Calculated properties

Task: estimate the rVV10 result for a Cu-for-Sn substitution in tetragonal Pb3SnO4 in I4mm (substituted fraction x = 1/4).
Answer: total spin moment per cell 1 Bohr magnetons and maximum spin magnetic moment on a single atom 0.540 Bohr magnetons

Task: estimate the revPBE result for the rhombohedral B2NP (11-20) surface in R3m (thickness t = 5.8 Å).
Answer: calculated band-gap energy 1.2 eV

When InAs (zincblende, F-43m) is measured, the electron affinity is 4.9 eV (298 K).
Task: estimate the r2SCAN meta-GGA result for the cubic indium monoarsenide (001) surface in Pa-3 (thickness t = 11.1 Å).
Answer: electron affinity 4.4 eV

Q: What does PBE+D3(BJ) give for a neutral Sn interstitial in tetragonal tin(II) oxide (cell size N_atoms = 32)?
A: The largest host-atom relaxation distance is 0.802 angstrom.

Q: What does PBEsol+D3(BJ) give for a sheet of Ga8Se5Te2S?
A: The electron effective mass is 0.17 m_0.

Task: estimate the vdW-DF-C09 result for the monoclinic Al2ZnNiZr2 (010) surface in C2/m (thickness t = 3.8 Å).
Answer: work function 3.9 eV

Task: estimate the optB88-vdW result for an ultrathin sheet of monoclinic Sn2ZrHfS8 in Pm (2L).
Answer: ionization potential (IP) 6.8 eV

Task: estimate the DFT (PBE) result for the neutral W vacancy (site 1 of 2) in trigonal CrMoW2N4 in P3m1 (32-atom cell, chemical potentials of the pure elements) (remark: doubtful).
Answer: energy of formation 0.2 eV

Q: What does PBE+D3 give for trigonal In4TeSe2S in P3m1 (remark: doubtful: it includes the strain energy of another functional's geometry)?
A: The enthalpy of formation is -0.5 eV/atom.

Q: What does PBE+D3(BJ) give for a neutral Cu interstitial in B4 magnesium monoxide (in the oxygen-rich limit, using a cell of 36 atoms) (remark: doubtful: it includes the strain energy of another functional's geometry)?
A: The energy of formation is 5.6 eV.

Q: What does r2SCAN meta-GGA give for cubic Al4Ru3Ni in Im-3m?
A: The v_t (polycrystal) is 4.042 km/s and the Debye temperature derived from elastic moduli is 569.9 K.

Task: estimate the DFT (PBEsol) result for orthorhombic AlInScY2N5 in Imm2.
Answer: hole effective mass (harmonic mean over directions) 0.448 m_0